A substitutional Zn impurity at the In site in InCaB2O6 (R-3) (on 1 of 4 sublattice sites) was studied in r²SCAN, where its density of states within about 0.4 eV of the Fermi level equals 0.469 states/eV per atom.

the SmSeO3Cl (010) surface (Pnma) (t_film = 7.1 Å) was studied in r²SCAN, where its electron affinity equals 6.16 eV.

Within GGA-PBEsol, Ru6Hf2C (Fm-3m) is found to have a density of states within about 0.2 eV of the Fermi level of 0.991 states/eV per atom, a shear modulus (Hill average) of 129.8 GPa, a Young's modulus (Hill average) of 336.7 GPa, an elastic constant C11 of 404.0 GPa, an elastic constant C12 of 211.8 GPa and an elastic constant C44 of 158.9 GPa.

A substitutional Sb impurity at the Pt site in PtTl2Cl4Br2 (I4/mmm) (on 1 of 4 sublattice sites) was studied in r²SCAN+rVV10 (remark: doubtful: it includes the strain energy of another functional's geometry), where its substitution energy equals -0.71 eV.

the AgScSe2 (10-10) surface (P-3m1) (t_film = 16.7 Å) was studied in LAK, where its calculated smallest direct gap equals 1.327 eV.

A substitutional Sr impurity at the Rb site (8-fold site) in HgRb2GeSe4 (I-4) (on 1 of 8 sublattice sites) was studied in r²SCAN, where its calculated widest gap near the Fermi level equals 1.471 eV and its calculated gap between filled and empty levels equals 0.000 eV.

elpasolite-type K2LiFeF6 (Fm-3m) was studied in LDA+U, where its largest spin moment on one atom equals 4.283 μB.

MnRb4Br6 (R-3c) was studied in GGA-PBEsol, where its largest spin moment on one atom equals 4.501 μB.

Pb2CaTe3 (P-3m1) was studied in SOGGA, where its calculated band gap equals 0.99 eV.

Within r²SCAN, the (110) surface of VRuIrGa (F-43m) (6.4 Å film) is found to have a surface energy of 2.10 J/m².

Within RS-DDH, Al4Sc4SO11 (P1) (middle pair) is found to have a calculated widest gap near the Fermi level of 5.848 eV and a calculated gap between filled and empty levels of 5.848 eV.

Within LDA, a neutral vacancy on the Sb sublattice (site 1 of 2) in ordered Ga0.5Al0.5As0.75Sb0.25 (Cm) (48-atom supercell, elemental reference states) (remark: doubtful: it includes the strain energy of another functional's geometry) is found to have a defect formation energy of 2.49 eV.

A neutral Te vacancy (site 6 of 6) in Hg5ZnTe6 (P3m1) (48-atom cell, from the pure elements) was studied in GGA-PBEsol, where its defect formation energy equals 1.51 eV.

ordered K0.5Rb0.5Cl2F (P4/mmm) was studied in GGA-PBEsol, where its mean electron mass equals 0.47 electron masses.

ordered Cs0.2Rb0.8I (R-3m) was studied in LDA, where its hole mass (harmonic mean over directions) equals 1.137 m_e.

As substituting for O (site 2 of 3) in Y4S3O4 (Amm2) (1 in 12) was studied in LDA (remark: doubtful), where its net spin moment of the cell equals 0.111 μB and its largest spin moment on one atom equals 0.075 μB.

A neutral vacancy on the N sublattice (site 5 of 6) in ordered Sc0.625Al0.375N (P4mm) (calculated in a cell of 32 atoms) was studied in RS-DDH (remark: doubtful), where its calculated widest gap near the Fermi level equals 0.474 eV, its net spin moment of the cell equals 0.000 μB and its largest spin moment on one atom equals 0.000 μB.

Within r²SCAN+rVV10, a 2D sheet of SnFBr (P21/m) (2 layers thick) is found to have an electron affinity of 2.07 eV.

Within GGA-PBEsol, the L21 AlPd2Hf (110) surface (t_film = 9.0 Å) is found to have a calculated band gap of 0.00 eV. As measured, bulk AlPd2Hf (L2_1, Fm-3m) has a band gap of 0 eV (a metal, no gap).

NiMgO2 (P-6m2) was studied in PBEsol+DMFT, where its largest lasting moment of a d shell in the paramagnet equals 1.896 μB and its largest instantaneous moment of a d shell equals 1.924 μB.

A substitutional O impurity at the S site (site 2 of 3) in wurtzite-stannite ZnCu2SiS4 (on 1 of 16 sublattice sites) was studied in GGA-PBEsol, where its calculated widest gap near the Fermi level equals 1.202 eV and its calculated gap between filled and empty levels equals 1.202 eV. In the lab, undoped ZnCu2SiS4 (wurtz-stannite, Pmn21) shows a band gap of 3.1 eV (indirect, E parallel to c, extrapolated to 0 K).

Within r²SCAN+rVV10, the Al4Ni3Ru (110) surface (P4/mmm) (t_film = 6.2 Å) is found to have a surface energy of 2.11 J/m².

A neutral vacancy on the Ta sublattice in IrNb2Ta (P42/mmc) (calculated in a cell of 32 atoms) was studied in GGA-PBEsol, where its density of states within about 0.4 eV of the Fermi level equals 0.746 states/eV per atom.

Within r²SCAN+SOC, the (110) surface of Ag3Cu7 (P4mm) (5.8 Å film) is found to have a work function of 4.53 eV.

Within BEEF-vdW, delta-Ni2Al3 is found to have a density of states within about 0.4 eV of the Fermi level of 0.299 states/eV per atom.

Within HISS, a substitutional Zn impurity at the Al site in AlAg7 (P4/mmm) (on 1 of 4 sublattice sites) (remark: doubtful) is found to have a density of states within about 0.4 eV of the Fermi level of 0.250 states/eV per atom.

Within HSE06, the (100) surface of Pd3Cu7 (C2/m) (19.3 Å film) (remark: doubtful: it includes the strain energy of another functional's geometry) is found to have a surface energy of 1.50 J/m².

Rh4Sc3YTe4 (P-43m) was studied in GGA-PBEsol, where its energy of formation equals -1.09 eV per atom.

the NiRhTi2Sb2 (11-20) surface (R3m) (t_film = 4.2 Å) was studied in HSE06, where its largest spin moment on one atom equals 0.687 μB.

Neutral Co on the Si site in Co7Ge2Si2 (P-6m2) (33-atom supercell, elemental reference states) was studied in GGA-PBEsol, where its defect formation energy equals 2.15 eV.

A substitutional Sn impurity at the Ge site (next to 1 Al and 3 Ge) in AlGeP (P3m1) (on 1 of 8 sublattice sites) was studied in LDA (remark: doubtful: it includes the strain energy of another functional's geometry), where its substitution energy equals 0.52 eV.

Sn substituting for Al (site 1 of 3) in WAl5 (P6322) (1 in 30) was studied in PET-OMat-S (machine-learned potential), where its substitution energy equals 1.45 eV.